pyrite-type RuO<sub>2</sub>, Se<sub>Ru</sub>, 6.25% Se
functional: r2SCAN
unit-cell edge length a: 4.850 Å
avg. dopant–NN distance (6 neighbors): 2.052 Å
atomic volume change ΔΩ/Ω<sub>0</sub>: 0.762 %

Pt3S2Se2Te2 in Cm, (010) surface, 3.8 Å film
functional: r2SCAN
electron affinity: 4.70 eV